[r2SCAN+rVV10] amorphous Hf53Al39Nb8 oxide (remark: a learned potential made the glass; this method failed its lab check; its conductivities tend to be low): thermal conductivity (Allen-Feldman, 600 K) = 1.04 W/mK
[r2SCAN+rVV10] a-In2O3–Ga2O3–Al2O3 (69 mol% In2O3, 21 mol% Ga2O3, 10 mol% Al2O3) (remark: a learned potential made the glass; this method failed its lab check; its conductivities tend to be low): thermal conductivity (Allen-Feldman, 100 K) = 0.437 W/mK, thermal conductivity (Allen-Feldman, 150 K) = 0.568 W/mK, thermal conductivity (Allen-Feldman, 200 K) = 0.656 W/mK, thermal conductivity (Allen-Feldman, 250 K) = 0.717 W/mK, thermal conductivity (Allen-Feldman, 400 K) = 0.811 W/mK, thermal conductivity (Allen-Feldman, 500 K) = 0.839 W/mK
[r2SCAN+rVV10] a-(ZnO)0.795(Ga2O3)0.205 (remark: a learned potential made the glass; this method failed its lab check; its conductivities tend to be low): thermal conductivity (Allen-Feldman, 600 K) = 0.847 W/mK
[r2SCAN+rVV10] a-(Ta2O5)0.459(La2O3)0.275(Nb2O5)0.101(TiO2)0.165 (remark: a learned potential made the glass; this method failed its lab check; its conductivities tend to be low): thermal conductivity (Allen-Feldman, 600 K) = 0.806 W/mK
[r2SCAN+rVV10] a-SnO2–In2O3–ZnO (64.2 mol% SnO2, 21.2 mol% In2O3, 14.5 mol% ZnO) (remark: a learned potential made the glass; this method failed its lab check; its conductivities tend to be low): thermal conductivity (Allen-Feldman, 100 K) = 0.446 W/mK, thermal conductivity (Allen-Feldman, 150 K) = 0.591 W/mK, thermal conductivity (Allen-Feldman, 200 K) = 0.693 W/mK, thermal conductivity (Allen-Feldman, 250 K) = 0.765 W/mK, thermal conductivity (Allen-Feldman, 400 K) = 0.876 W/mK, thermal conductivity (Allen-Feldman, 500 K) = 0.909 W/mK
[r2SCAN+rVV10] amorphous In68Ge19Zn13 oxide (remark: a learned potential made the glass; this method failed its lab check; its conductivities tend to be low): thermal conductivity (Allen-Feldman, 100 K) = 0.434 W/mK, thermal conductivity (Allen-Feldman, 150 K) = 0.558 W/mK, thermal conductivity (Allen-Feldman, 200 K) = 0.642 W/mK, thermal conductivity (Allen-Feldman, 250 K) = 0.699 W/mK, thermal conductivity (Allen-Feldman, 400 K) = 0.786 W/mK, thermal conductivity (Allen-Feldman, 500 K) = 0.812 W/mK
[r2SCAN+rVV10] a-Si0.79Zr0.16Al0.05O0.87N0.74 (remark: a learned potential made the glass; this method failed its lab check; its conductivities tend to be low): thermal conductivity (Allen-Feldman, 100 K) = 0.419 W/mK, thermal conductivity (Allen-Feldman, 150 K) = 0.629 W/mK, thermal conductivity (Allen-Feldman, 200 K) = 0.785 W/mK, thermal conductivity (Allen-Feldman, 250 K) = 0.901 W/mK, thermal conductivity (Allen-Feldman, 400 K) = 1.11 W/mK, thermal conductivity (Allen-Feldman, 500 K) = 1.18 W/mK
[r2SCAN+rVV10] a-Ge30As25Se45 (at.%) (remark: a learned potential made the glass; this method failed its lab check; its conductivities tend to be low): thermal conductivity (Allen-Feldman, 100 K) = 0.149 W/mK, thermal conductivity (Allen-Feldman, 150 K) = 0.160 W/mK, thermal conductivity (Allen-Feldman, 200 K) = 0.164 W/mK, thermal conductivity (Allen-Feldman, 250 K) = 0.166 W/mK, thermal conductivity (Allen-Feldman, 400 K) = 0.169 W/mK, thermal conductivity (Allen-Feldman, 500 K) = 0.170 W/mK
[r2SCAN+rVV10] a-(HfO2)0.478(ZrO2)0.435(Y2O3)0.087 (remark: a learned potential made the glass; this method failed its lab check; its conductivities tend to be low): thermal conductivity (Allen-Feldman, 100 K) = 0.438 W/mK, thermal conductivity (Allen-Feldman, 150 K) = 0.618 W/mK, thermal conductivity (Allen-Feldman, 200 K) = 0.750 W/mK, thermal conductivity (Allen-Feldman, 250 K) = 0.842 W/mK, thermal conductivity (Allen-Feldman, 400 K) = 0.987 W/mK, thermal conductivity (Allen-Feldman, 500 K) = 1.03 W/mK
[r2SCAN+rVV10] amorphous C75B25 at 3.028 g/cm³ (remark: a learned potential made the glass; the glass is under strong stress; this method failed its lab check; its conductivities tend to be low): thermal conductivity (Allen-Feldman, 600 K) = 3.24 W/mK
[r2SCAN+rVV10] a-In2O3–SnO2–Ga2O3 (28.1 mol% In2O3, 56.1 mol% SnO2, 15.8 mol% Ga2O3) (remark: a learned potential made the glass; this method failed its lab check; its conductivities tend to be low): thermal conductivity (Allen-Feldman, 100 K) = 0.451 W/mK, thermal conductivity (Allen-Feldman, 150 K) = 0.594 W/mK, thermal conductivity (Allen-Feldman, 200 K) = 0.692 W/mK, thermal conductivity (Allen-Feldman, 250 K) = 0.760 W/mK, thermal conductivity (Allen-Feldman, 400 K) = 0.867 W/mK, thermal conductivity (Allen-Feldman, 500 K) = 0.899 W/mK
[r2SCAN+rVV10] a-Ge21Se79 (at.%) (remark: a learned potential made the glass; this method failed its lab check; its conductivities tend to be low): thermal conductivity (Allen-Feldman, 600 K) = 0.133 W/mK
[r2SCAN+rVV10] amorphous In47Sn30Zr23 oxide (remark: a learned potential made the glass; this method failed its lab check; its conductivities tend to be low): thermal conductivity (Allen-Feldman, 100 K) = 0.457 W/mK, thermal conductivity (Allen-Feldman, 150 K) = 0.621 W/mK, thermal conductivity (Allen-Feldman, 200 K) = 0.737 W/mK, thermal conductivity (Allen-Feldman, 250 K) = 0.818 W/mK, thermal conductivity (Allen-Feldman, 400 K) = 0.943 W/mK, thermal conductivity (Allen-Feldman, 500 K) = 0.980 W/mK
[r2SCAN+rVV10] amorphous Y3Al5O12 (remark: a learned potential made the glass; this method failed its lab check; its conductivities tend to be low): thermal conductivity (Allen-Feldman, 100 K) = 0.459 W/mK, thermal conductivity (Allen-Feldman, 150 K) = 0.666 W/mK, thermal conductivity (Allen-Feldman, 200 K) = 0.818 W/mK, thermal conductivity (Allen-Feldman, 250 K) = 0.929 W/mK, thermal conductivity (Allen-Feldman, 400 K) = 1.11 W/mK, thermal conductivity (Allen-Feldman, 500 K) = 1.17 W/mK
[r2SCAN+rVV10] a-Si0.63La0.37O1.28N0.36 (remark: a learned potential made the glass; this method failed its lab check; its conductivities tend to be low): thermal conductivity (Allen-Feldman, 100 K) = 0.350 W/mK, thermal conductivity (Allen-Feldman, 150 K) = 0.477 W/mK, thermal conductivity (Allen-Feldman, 200 K) = 0.567 W/mK, thermal conductivity (Allen-Feldman, 250 K) = 0.632 W/mK, thermal conductivity (Allen-Feldman, 400 K) = 0.746 W/mK, thermal conductivity (Allen-Feldman, 500 K) = 0.786 W/mK
[r2SCAN+rVV10] a-Si13Sb32Te55 (at.%) (remark: a learned potential made the glass; this method failed its lab check; its conductivities tend to be low): thermal conductivity (Allen-Feldman, 100 K) = 0.124 W/mK, thermal conductivity (Allen-Feldman, 150 K) = 0.128 W/mK, thermal conductivity (Allen-Feldman, 200 K) = 0.130 W/mK, thermal conductivity (Allen-Feldman, 250 K) = 0.131 W/mK, thermal conductivity (Allen-Feldman, 400 K) = 0.132 W/mK, thermal conductivity (Allen-Feldman, 500 K) = 0.133 W/mK
[r2SCAN+rVV10] a-Hf0.87Si0.13O1.8N0.14 (remark: a learned potential made the glass; this method failed its lab check; its conductivities tend to be low): thermal conductivity (Allen-Feldman, 100 K) = 0.386 W/mK, thermal conductivity (Allen-Feldman, 150 K) = 0.530 W/mK, thermal conductivity (Allen-Feldman, 200 K) = 0.640 W/mK, thermal conductivity (Allen-Feldman, 250 K) = 0.722 W/mK, thermal conductivity (Allen-Feldman, 400 K) = 0.856 W/mK, thermal conductivity (Allen-Feldman, 500 K) = 0.899 W/mK
[r2SCAN+rVV10] a-Te50As40Ge10 (remark: a learned potential made the glass; this method failed its lab check; its conductivities tend to be low): thermal conductivity (Allen-Feldman, 600 K) = 0.133 W/mK
[r2SCAN+rVV10] a-(Ga2O3)0.342(GeO2)0.389(WO3)0.268 (remark: a learned potential made the glass; the cells have voids; this method failed its lab check; its conductivities tend to be low): thermal conductivity (Allen-Feldman, 600 K) = 0.645 W/mK
[r2SCAN+rVV10] a-C70H30 (density 1.951 g/cm³) (remark: a learned potential made the glass; this method failed its lab check; its conductivities tend to be low): thermal conductivity (Allen-Feldman, 100 K) = 0.405 W/mK, thermal conductivity (Allen-Feldman, 150 K) = 0.674 W/mK, thermal conductivity (Allen-Feldman, 200 K) = 0.922 W/mK, thermal conductivity (Allen-Feldman, 250 K) = 1.14 W/mK, thermal conductivity (Allen-Feldman, 400 K) = 1.60 W/mK, thermal conductivity (Allen-Feldman, 500 K) = 1.80 W/mK
[r2SCAN+rVV10] a-(SnO2)0.689(ZnO)0.219(Al2O3)0.093 (remark: a learned potential made the glass; this method failed its lab check; its conductivities tend to be low): thermal conductivity (Allen-Feldman, 600 K) = 0.949 W/mK
[r2SCAN+rVV10] a-In2O3-Ga2O3 (molar ratio 57:43) (remark: a learned potential made the glass; this method failed its lab check; its conductivities tend to be low): thermal conductivity (Allen-Feldman, 100 K) = 0.455 W/mK, thermal conductivity (Allen-Feldman, 150 K) = 0.596 W/mK, thermal conductivity (Allen-Feldman, 200 K) = 0.691 W/mK, thermal conductivity (Allen-Feldman, 250 K) = 0.755 W/mK, thermal conductivity (Allen-Feldman, 400 K) = 0.855 W/mK, thermal conductivity (Allen-Feldman, 500 K) = 0.884 W/mK
[r2SCAN+rVV10] a-Ge38Se34S28 (at.%) (remark: a learned potential made the glass; this method failed its lab check; its conductivities tend to be low): thermal conductivity (Allen-Feldman, 600 K) = 0.186 W/mK
[r2SCAN+rVV10] a-(SnO2)0.452(In2O3)0.19(SiO2)0.357 (remark: a learned potential made the glass; this method failed its lab check; its conductivities tend to be low): thermal conductivity (Allen-Feldman, 600 K) = 0.734 W/mK
[r2SCAN+rVV10] a-Hf0.82Zr0.1La0.08O0.94N0.68 (remark: a learned potential made the glass; this method failed its lab check; its conductivities tend to be low): thermal conductivity (Allen-Feldman, 100 K) = 0.401 W/mK, thermal conductivity (Allen-Feldman, 150 K) = 0.543 W/mK, thermal conductivity (Allen-Feldman, 200 K) = 0.652 W/mK, thermal conductivity (Allen-Feldman, 250 K) = 0.732 W/mK, thermal conductivity (Allen-Feldman, 400 K) = 0.863 W/mK, thermal conductivity (Allen-Feldman, 500 K) = 0.904 W/mK
[r2SCAN+rVV10] a-As17Sb50Se33 (at.%) (remark: a learned potential made the glass; this method failed its lab check; its conductivities tend to be low): thermal conductivity (Allen-Feldman, 600 K) = 0.182 W/mK
[r2SCAN+rVV10] a-Si49C40N11 (density 2.613 g/cm³) (remark: a learned potential made the glass; the glass is under strong stress; this method failed its lab check; its conductivities tend to be low): thermal conductivity (Allen-Feldman, 600 K) = 1.51 W/mK
[r2SCAN+rVV10] a-Ge9As15Te56S20 (at.%) (remark: a learned potential made the glass; this method failed its lab check; its conductivities tend to be low): thermal conductivity (Allen-Feldman, 100 K) = 0.122 W/mK, thermal conductivity (Allen-Feldman, 150 K) = 0.127 W/mK, thermal conductivity (Allen-Feldman, 200 K) = 0.128 W/mK, thermal conductivity (Allen-Feldman, 250 K) = 0.129 W/mK, thermal conductivity (Allen-Feldman, 400 K) = 0.130 W/mK, thermal conductivity (Allen-Feldman, 500 K) = 0.131 W/mK
[r2SCAN+rVV10] a-GeO2–TeO2 (10 mol% GeO2, 90 mol% TeO2) (remark: a learned potential made the glass; this method failed its lab check; its conductivities tend to be low): thermal conductivity (Allen-Feldman, 100 K) = 0.299 W/mK, thermal conductivity (Allen-Feldman, 150 K) = 0.382 W/mK, thermal conductivity (Allen-Feldman, 200 K) = 0.441 W/mK, thermal conductivity (Allen-Feldman, 250 K) = 0.484 W/mK, thermal conductivity (Allen-Feldman, 400 K) = 0.556 W/mK, thermal conductivity (Allen-Feldman, 500 K) = 0.579 W/mK
[r2SCAN+rVV10] a-Ge25Sb16Se59 (at.%) (remark: a learned potential made the glass; this method failed its lab check; its conductivities tend to be low): thermal conductivity (Allen-Feldman, 100 K) = 0.142 W/mK, thermal conductivity (Allen-Feldman, 150 K) = 0.151 W/mK, thermal conductivity (Allen-Feldman, 200 K) = 0.155 W/mK, thermal conductivity (Allen-Feldman, 250 K) = 0.157 W/mK, thermal conductivity (Allen-Feldman, 400 K) = 0.159 W/mK, thermal conductivity (Allen-Feldman, 500 K) = 0.160 W/mK
[r2SCAN+rVV10] amorphous Zn63Sn22In15 oxide (remark: a learned potential made the glass; this method failed its lab check; its conductivities tend to be low): thermal conductivity (Allen-Feldman, 600 K) = 0.906 W/mK
[r2SCAN+rVV10] a-Ge16Sb13Se71 (at.%) (remark: a learned potential made the glass; this method failed its lab check; its conductivities tend to be low): thermal conductivity (Allen-Feldman, 100 K) = 0.130 W/mK, thermal conductivity (Allen-Feldman, 150 K) = 0.137 W/mK, thermal conductivity (Allen-Feldman, 200 K) = 0.140 W/mK, thermal conductivity (Allen-Feldman, 250 K) = 0.142 W/mK, thermal conductivity (Allen-Feldman, 400 K) = 0.143 W/mK, thermal conductivity (Allen-Feldman, 500 K) = 0.144 W/mK